V2Ni3Si [R-3m] | r2SCAN meta-GGA | elastic constant (C11): 366 GPa | elastic constant (C12): 104 GPa | elastic constant (C13): 109 GPa | elastic constant (C33): 414 GPa | elastic constant (C44): 119 GPa | elastic constant (C14): 7.7 GPa
SrTiSi<sub>3</sub>O<sub>9</sub> [P-6c2, #188] | r2SCAN meta-GGA | gap slope with pressure: 32.0 meV/GPa | calculated gap slope with log volume: -3.87 eV | calculated least direct gap slope with log volume: -4.15 eV | hydrostatic bulk modulus: 121 GPa
TaNb3In2C2 [P3m1] | r2SCAN meta-GGA | permittivity at 633 nm (ε1): 9.6 | permittivity at 633 nm (ε2): 16
ordered Mg<sub>1.5</sub>Zn<sub>0.5</sub>Pt [Cmmm, #65] | r2SCAN meta-GGA | reflectance (450 nm): 72 % | reflectance (550 nm): 77 % | reflectance (633 nm): 82 % | reflectance (650 nm): 82 %
NiP<sub>2</sub>S<sub>6</sub> [C2, #5] | r2SCAN+rVV10 | bulk modulus: 30 GPa
C4HN5 [P21/c] | r2SCAN+rVV10 shifted to the HSE06 gap | onset of direct absorption at 1 per μm: 5.20 eV | calculated onset above band gap: 0.10 eV | onset of direct absorption at 10 per μm: 5.31 eV | direct absorption at 589 nm: 0.00 per μm | efficiency of an ideal solar cell 0.5 μm thick by direct absorption: 0.0 %
TiMoSn<sub>4</sub> [I4/mcm, #140] | r2SCAN meta-GGA | wavelength (dip in reflectance): 500 nm | reflectance (dip in reflectance): 46 %
TiRh [Cmmm] | r2SCAN meta-GGA | mean interband ε2 from 800 to 2500 nm: 36